Within transition-state theory on optB88-vdW//r²SCAN+rVV10 (no better than guessing on published processes), the initial uptake of MoCl5 after the inhibitor butylphosphonic acid (100 Pa; a layer with a one-molecule gap in each cell wherever it stays) on bare TiN(100) versus amorphous SiO2 with 4.1 OH per nm² (precursor at 10 Pa) (remark: r2SCAN+rVV10 missed its lab check on sticking probabilities; first steps on ideal surfaces, not a film's selectivity; one patch of a glass that a learned potential made; the limits are for a further step that takes 1 s or no time; the slab has a lower form; this approach missed its lab check on selectivity; uptake on TiN(100) is rough) is found to have a lower limit of lg(r_TiN(100)/r_SiO2) at 250 °C of -2.5, a lower limit of lg(r_TiN(100)/r_SiO2) at 400 °C of -4.1, a lower limit of lg(r_TiN(100)/r_SiO2) at 550 °C of -4.4, an upper limit of log10 of the uptake rate on TiN(100) over that on SiO2 at 250 °C of 0.0, an upper limit of log10 of the uptake rate on TiN(100) over that on SiO2 at 400 °C of -0.9 and an upper limit of log10 of the uptake rate on TiN(100) over that on SiO2 at 550 °C of -1.7.